Q: What does r²SCAN with the gap of HSE06, with independent particles give for Bi2Se2S in P-3m1?
A: The extinction coefficient κ of the film at a wavelength of 365 nm is 3.51 and the index of refraction of the film at 365 nm is 4.56.

Task: estimate the r²SCAN with the gap of HSE06, with independent particles result for SnSi in P63mc.
Answer: extinction coefficient κ of the film at a wavelength of 365 nm 2.83 and index of refraction of the film at 365 nm 5.10

Q: What does r²SCAN with the gap of HSE06, with independent particles give for Zn₂Ge₂Sb₃As in C2?
A: The extinction coefficient κ of the film at a wavelength of 365 nm is 1.99 and the index of refraction of the film at 365 nm is 3.67.

Task: estimate the r²SCAN, with independent particles result for Ti₂RhIr₃Zn₂ in Pn-3m.
Answer: extinction coefficient κ of the film at a wavelength of 365 nm 3.47 and index of refraction of the film at 365 nm 3.97

Task: estimate the r²SCAN+rVV10 with the gap of HSE06, with independent particles result for Li4CuAgSb2 in I-42d.
Answer: extinction coefficient κ of the film at a wavelength of 365 nm 2.69 and index of refraction of the film at 365 nm 4.07

Task: estimate the r²SCAN with the gap of HSE06, with independent particles result for MgTaVCoIr₂Sb₃ in Cc.
Answer: extinction coefficient κ of the film at a wavelength of 365 nm 2.44 and index of refraction of the film at 365 nm 4.22

Task: estimate the r²SCAN, with independent particles result for W₃MoAl₄B₄ in Pmm2.
Answer: extinction coefficient κ of the film at a wavelength of 365 nm 2.44 and index of refraction of the film at 365 nm 4.05

Task: estimate the r²SCAN, with independent particles result for Sc₅Ge₃ in P6₃/mcm.
Answer: extinction coefficient κ of the film at a wavelength of 365 nm 2.01 and index of refraction of the film at 365 nm 2.21

Task: estimate the r²SCAN, with independent particles result for YGeSi in Cmcm.
Answer: extinction coefficient κ of the film at a wavelength of 365 nm 2.36 and index of refraction of the film at 365 nm 2.54

Q: What does r²SCAN with the gap of HSE06, with independent particles give for Sc₂Ti₄O₁₁ in Cc?
A: The extinction coefficient κ of the film at a wavelength of 365 nm is 0.00 and the index of refraction of the film at 365 nm is 2.53.

Q: What does r²SCAN, with independent particles give for MoGaSi in Fdd2?
A: The extinction coefficient κ of the film at a wavelength of 365 nm is 1.76 and the index of refraction of the film at 365 nm is 3.82.

Q: What does r²SCAN, with independent particles give for NbRe4N3 in P-6m2?
A: The extinction coefficient κ of the film at a wavelength of 365 nm is 3.06 and the index of refraction of the film at 365 nm is 4.04.